TiTa2W6 (space group P-31m) / SevenNet-0 (machine-learned potential) (remark: without LO-TO splitting) / highest zone-center phonon frequency: 228 cm-1
HfAg intermetallic (space group P4/nmm, no. 129) / vdW-DF2 / bulk modulus: 96 GPa
PtRuF6 (space group P312), on the lattice of NiRuF6 / DFT-PBEsol / net magnetic moment: 0.0 μB/atom
Sn₂Ge₂SeSTe₂ (space group Pm, no. 6), 3 GPa / DFT (r2SCAN) / volume: 26 Å³/atom
Pb₃SnS₄ (lead tin sulfide) (space group C2/m, no. 12), C2/m-ordered, unlike-pair fraction 46% / hybrid DFT (HSE06) / calculated band gap: 0.3 eV
BaSrLuFeO₆ (space group F4̄3m, no. 216) / DFT-PBEsol (remark: doubtful: the gap is so narrow that the bands may be inverted) / hole mass (harmonic mean over directions): 1.519 m_e
VAu₂Ag₆ intermetallic (space group C2/m, no. 12) / DFT-PBEsol (remark: not the ground state) / net magnetic moment: 0.3 μB/atom
PtPd₃Ge₄ (platinum palladium germanide) (space group Pm, no. 6) / r2SCAN+rVV10 / density of states within about 0.2 eV of the Fermi level: 0.251 states/eV per atom